Computed values

crystal & space group & theory & result \\
\hline
AsCd$_{2}$Na$_{3}$O$_{6}$ & C2/m, #12 & r2SCAN & NN As–O separation 1.87 Å; NN Cd–O separation 2.29 Å; NN Na–O separation 2.31 Å \\
CaAl4O7 & C2/c & r2SCAN & NN Al–O separation 1.73 Å; NN Ca–O separation 2.34 Å \\
CaH$_{6}$O$_{16}$S$_{4}$ & P$\bar{1}$, #2 & r²SCAN+rVV10 & NN H–O separation 1.00 Å; NN S–O separation 1.44 Å; NN Ca–O separation 2.30 Å \\
CaYRhPd & F-43m & r2SCAN & NN Ca–Pd separation 2.98 Å; NN Ca–Rh separation 2.98 Å; NN Y–Rh separation 2.98 Å \\
CuGePS & R3m & r2SCAN & NN Ge–S separation 2.21 Å; NN Cu–P separation 2.22 Å \\
PtSe$_{2}$Te$_{2}$ & C2/m, #12 & r²SCAN+rVV10 & NN Te–Se separation 2.51 Å; NN Pt–Se separation 2.52 Å \\
scandium monosulfide (ScS) & P6$_{3}$/mmc, #194 & r2SCAN & NN Sc–S separation 2.55 Å \\
niccolite (nickel arsenide) & - & r2SCAN & NN Ni–As separation 2.43 Å \\
V3Te & Pm-3n & r2SCAN & shortest V–V distance 2.44 Å; NN V–Te separation 2.73 Å \\
Cd2SeS & P3m1 & r²SCAN+rVV10 & NN Cd–S separation 2.54 Å; NN Cd–Se separation 2.62 Å \\
As$_{2}$PSb & Pm, #6 & r²SCAN+rVV10 & NN As–P separation 2.38 Å; shortest As–As distance 2.51 Å; NN Sb–P separation 2.57 Å \\
Ba$_{2}$BrFeO$_{3}$ & P4/nmm, #129 & r²SCAN+U+rVV10 & NN Fe–O separation 1.89 Å; NN Ba–O separation 2.68 Å; NN Ba–Br separation 3.22 Å \\